B2Hf (P6/mmm, #191), La diffusion by exchange with a vacancy, on the Hf sublattice, in a pair with one Hf vacancy / RPBE on r2SCAN geometries (remark: not checked against measurements; may not be converged with the cell's size) / vacancy–solute binding energy, positive for attraction: -0.07 eV